First-principles data

GeS₂ [P3₁21], (0001) in-plane biaxial strain of +0.75%
functional: DFT-PBEsol
remark: without LO-TO splitting
ω_max(Γ): 393 cm-1

Pt-Au compound Pt₅Au [P4/mmm], +2.4% (001) biaxial strain, out-of-plane dimension fixed
functional: BEEF-vdW
remark: without LO-TO splitting
ω_max(Γ): 153 cm-1

ordered ZnS₀.₅Se₀.₅ [P-4m2]
functional: DFT-PBEsol
remark: without LO-TO splitting
ω_max(Γ): 315 cm-1

ordered Ga₀.₇₅Al₀.₂₅N [R3m]
functional: GFN1-xTB (tight binding)
remark: without LO-TO splitting
ω_max(Γ): 527 cm-1

InGa3P4 [Pm], at 3 GPa
functional: GFN1-xTB (tight binding)
remark: without LO-TO splitting
ω_max(Γ): 375 cm-1

ZnPbP₂ (zinc lead phosphide) [I-42d]
functional: DFT-PBEsol
remark: without LO-TO splitting
ω_max(Γ): 334 cm-1

CdSe [R3m]
functional: PET-MAD-S 1.6 (machine-learned potential)
remark: without LO-TO splitting
ω_max(Γ): 198 cm-1

CsTlO₂ (cesium thallium oxide) [R3m]
functional: SOGGA
remark: without LO-TO splitting
ω_max(Γ): 402 cm-1

Rb₂AuAgS₂ (rubidium gold silver sulfide) [C2/m]
functional: PET-OMAD-S (machine-learned potential)
remark: without LO-TO splitting
ω_max(Γ): 353 cm-1

CaNi2AgZn2 [P-3m1]
functional: SevenNet-l3i5 (machine-learned potential)
remark: without LO-TO splitting
ω_max(Γ): 212 cm-1

Zr-Cu-Ga compound ZrCu₂Ga [P4/mmm]
functional: PET-OMAD-S (machine-learned potential)
remark: without LO-TO splitting
ω_max(Γ): 227 cm-1

Y₃AuAl₃Ge₂ (yttrium gold aluminum germanide) [P-62m]
functional: PET-MAD-S 1.6 (machine-learned potential)
remark: without LO-TO splitting
ω_max(Γ): 293 cm-1